Calculated properties

With PBEsol+D3(BJ), we obtain for Al3PAs2 (#44) a hole effective mass mh* harmonically averaged over directions of 0.273 m₀. With r2SCAN, we obtain for Sr2CaMg6N6 (#162) a hole effective mass mh* harmonically averaged over directions of 0.560 m₀, a highest phonon frequency at q = 0 for the cell used in the calculation of 527.8 cm-1 and a ΔE_mix vs. P-3m1 SrMg2N2 and P-3m1 CaMg2N2 of 8.564 meV atom⁻¹. Calculations on MgZn4SSe4 (#160) with GAM yield a hole effective mass mh* harmonically averaged over directions of 0.349 m₀. Calculations on MgCdZnO3 (#160) with PBEsol (remark: doubtful) yield a hole effective mass mh* harmonically averaged over directions of 0.567 m₀. With PBEsol, we obtain for AuScS2 (R-3m) a hole effective mass mh* harmonically averaged over directions of 0.382 m₀, an isotropic shear modulus μ (Hill approximation) of 17.21 GPa, a Hill-averaged Young's modulus of 47.72 GPa, a C11 of 78.21 GPa and a C12 of 35.13 GPa. With r2SCAN, we obtain for HfHgS2 (P3m1) a hole effective mass mh* harmonically averaged over directions of 0.740 m₀. With r2SCAN, we obtain for CsCaBN2 (#119) a hole effective mass mh* harmonically averaged over directions of 1.599 m₀. Calculations on AcAg2BS4 (#23) with PBEsol yield a hole effective mass mh* harmonically averaged over directions of 0.422 m₀, an isotropic shear modulus μ (Hill approximation) of 28.61 GPa, a Hill-averaged Young's modulus of 76.66 GPa, a Poisson's ratio (Hill) of 0.340 and a longitudinal wave speed cL in a polycrystal of 4.344 km/s. Calculations on In5GaAs2P2Sb2 (#5) with HISS yield a hole effective mass mh* harmonically averaged over directions of 0.129 m₀ and a ΔE_mix vs. C222 In5GaP4Sb2 and C222 In5GaAs4Sb2 of 0.506 meV atom⁻¹. With LDA (VWN), we obtain for LiScPtSi (#216) a hole effective mass mh* harmonically averaged over directions of 0.369 m₀. With HISS, we obtain for Zn2OS (#59) a hole effective mass mh* harmonically averaged over directions of 0.552 m₀ and a highest phonon frequency at q = 0 for the cell used in the calculation of 544.8 cm-1. Calculations on K3In2I5 (#139) with mBEEF yield a hole effective mass mh* harmonically averaged over directions of 0.483 m₀.